{"formula": "orthorhombic La₄SbP₂O", "sg": "Cmcm", "xc": "r2SCAN+rVV10", "average volume of lanthanum atoms by Bader partitioning [Å³]": 23.3, "average volume of antimony atoms by Bader partitioning [Å³]": 48.0, "average volume of phosphorus atoms by Bader partitioning [Å³]": 33.1, "average volume of oxygen atoms by Bader partitioning [Å³]": 14.4}
{"formula": "SnAs", "sg": "I4mm", "xc": "r2SCAN+rVV10", "average QTAIM charge of Sn [e]": 0.72, "average QTAIM charge of As [e]": -0.72}